Formula	Symmetry	Case	Method	Result
Ra₂ZnTeO₆	Fm3̄m	Sb incorporated on the Zn sublattice, 1 out of 4	TASK	theoretical widest gap near the Fermi level 1.675 eV; theoretical gap between filled and empty levels 0.000 eV
CaNiGa₄	Pmma	neutral Ga monovacancy (next to 2 Ca, 8 Ga and 2 Ni), relative to the pure elements, supercell of 24 atoms	PET-OMat-S (machine-learned potential)	formation energy 0.45 eV
cubic BaFeO₃	-	-	hybrid DFT (HSE06)	largest spin moment on one atom 3.733 μB
Sc2Rh4ZnSn	R-3m	Al substituting for Zn, 1 in 4	DFT (r2SCAN)	lattice constant a 4.446 Å; lattice constant c 21.81 Å; mean distance from the doped site to its 8 nearest neighbours 2.682 Å; change in volume per atom 0.110 %